According to MACE-MPA-0 (machine-learned potential), Co3W3Ge2Si (P-6) has a G_VRH of 89.46 GPa, a Young's modulus E in the Hill approximation of 237.6 GPa, an elastic modulus C11 of 339.1 GPa, an elastic modulus C12 of 166.9 GPa, an elastic modulus C13 of 195.4 GPa and an elastic modulus C33 of 283.0 GPa.